r2SCAN gives a near-interface N dangling bond back-bonded to three Ga for Si<sub>3</sub>N<sub>4</sub> on polar Al<sub>0.25</sub>Ga<sub>0.75</sub>N faces (0.9 Å into the Al0.25Ga0.75N from interface 2, the N face, (000-1), of Al0.25Ga0.75N against Si3N4, total charge 0, reaction: N-H + H′2 → N-H′ + HH′) (remark: one path at one site in one model; an end point may not be fully relaxed; the path dips below its end; not checked against measurements) a final-state energy E<sub>FS</sub> measured from the neutral passivated site and gas-phase H<sub>2</sub> at infinite separation of 0.83 eV.